DFT results

[LAK on r²SCAN geometries] amorphous gallium-zinc oxide (1:5 Ga:Zn), Zn atom (bonded to 4 O at 1.94 to 2.00 Å) (the 2nd highest in coupling of 3 such), pristine, quenched model 7 (remark: such values missed their lab check; a learned potential made the glass): ⁶⁷Zn quadrupole coupling constant (C_Q) = 9.0 MHz